Simulation summary

At the DFT (r2SCAN) level, the Ge_B defect (site 3 of 5) in GaB5P6 (space group P1) (1 of 10 replaced) shows a unit cell dimension a of 3.328 Å, a lattice constant b of 5.489 Å, a length of lattice vector c of 9.060 Å, a mean dopant–neighbour distance over the 4 closest atoms of 2.273 Å and a ΔV_atom/V_atom of 4.661 %.
At the r²SCAN+SOC level, the (100) surface of TiMo2Ga2 (space group P4/mbm) (10.0 Å film) shows an E_vac − E_F of 4.28 eV.
At the DFT (r2SCAN) level, YLuCu4O8 (space group I-4) shows a V/N of 10.7 Å³/atom.
According to r²SCAN+rVV10, the Ca_Ta defect (site 2 of 2) in 6R-TaS2 (space group R3m) (1 of 8 replaced) has a D(E) averaged from about 0.4 eV below to about 0.4 eV above E_F of 0.371 states/eV per atom.